DFT results

amorphous In-Ga-Zn oxide (In:Ga:Zn = 3:1:2), Zn atom (neighbours O at 1.94, 2.03 and 2.03 Å; H at 1.65 Å; nearest metal In at 3.06 Å; 1.65 Å from the defect) at interstitial H (charge -1; as H on metal; nearest metals Zn at 1.7 Å, Zn at 1.7 Å, In at 3.0 Å, In at 3.2 Å and Ga at 3.3 Å) | HSE06 on r2SCAN geometries (remark: such values missed their lab check; a learned potential made the glass; the structure isn't a minimum in HSE06; usually not the lowest form at this charge; includes a lasting rearrangement of the glass) | quadrupole coupling C_Q of ⁶⁷Zn -11.1 MHz | field-gradient asymmetry η 0.49
bare W(110) slab, reaction C5H13O2Si* + H2O → C5H14O3Si + H* at a full inhibitor layer of trimethoxy(propyl)silane (bound by Si(nPr)(OMe)3 → SiC5H13O2* + CH2O* + ½ H2; 2.0 per nm²), surface cell area 1.48 nm² | r2SCAN+rVV10 (remark: this method missed its lab check on layers' densities and losses; other bonds change too; the reference surface relaxed to a lower form) | reaction energy (from the separated reactants to the adsorbed products) -0.54 eV | reaction energy (from the separated reactants to the separated products) 0.26 eV | desorption energy of the gaseous product 0.81 eV
HfO2:Sn (Pca2₁, Sn on 3.12% of cation sites), zero stress, single Hf31SnO64 SQS, lowest-energy unconstrained switching path found, 32 f.u. reversed | PBEsol (remark: not checked against measurements) | switching barrier 59.6 meV per formula unit
sublimation 1/2 Al2(OtBu)2(Me)2Cl2(s) → AlC5ClH12O(g), P21/c molecular solid, 2 f.u. in each primitive cell, hypothetical packing borrowed from the analogous gallium compound | r2SCAN+rVV10//rev-vdW-DF2 (remark: the same calculation in rev-vdW-DF2 missed its lab check on differences between like compounds) | static sublimation energy (no vibrations) 199.6 kJ/mol | sublimation enthalpy at 298 K (estimated as the static energy minus 2RT) 194.7 kJ/mol